Q: What does r²SCAN give for the palladium iridium fluoride PdIr2F9 in P321?
A: The rms displacement along one axis at 298 K (Pd) is 0.102 Å, the rms displacement along one axis at 298 K (Ir) is 0.082 Å and the rms displacement along one axis at 298 K (F) is 0.127 Å.

Q: What does r²SCAN+SOC give for SrLaY2Co in P4/mmm?
A: The orbital moments (spins along c, Y) is -0.010 μB, the orbital moments (spins along a, Y) is -0.006 μB and the orbital moments (spins along a, Co) is 0.039 μB.

Q: What does r²SCAN+rVV10 give for Ba4S in Pm-3m?
A: The electrons outside the atoms per formula unit is 0.36.

Task: estimate the r²SCAN+rVV10 with HSE06 band edges result for the trigonal Sb2Te(0001)/orthorhombic BaCu2Se2(101) interface (remark: this method failed a lab check: a barrier's change between two metals on one substrate).
Answer: electron barrier 0.96 eV and hole barrier 0.73 eV

Task: estimate the r²SCAN+SOC result for V4Pt5Au in P4/mmm.
Answer: magnetic anisotropy constant -1.12 MJ/m³ and magnetic anisotropy energy -0.26 meV per magnetic atom

Task: estimate the r²SCAN+rVV10 shifted to the HSE06 gap result for the calcium tin telluride Ca3SnTe4 in P4/mmm.
Answer: refractive index at 589 nm 2.37

Task: estimate the r²SCAN result for BeGeAsP in Cc.
Answer: electron Frohlich coupling 0.107, electron polaron binding 4.6 meV, electron polaron mass 0.38 m_e and hole polaron mass 0.31 m_e

Q: What does r²SCAN give for the yttrium copper telluride Y5Cu2Te in I4/mcm?
A: The electrons outside the atoms per formula unit is 0.23.